DFT results

TaNbGeSe [P1, no. 1] by DFT (r2SCAN) (remark: doubtful: it includes the strain energy of another functional's geometry) → alloy formation enthalpy from the Imm2 parent compounds Nb$_2$GeSe and Ta$_2$GeSe -1.963 meV per atom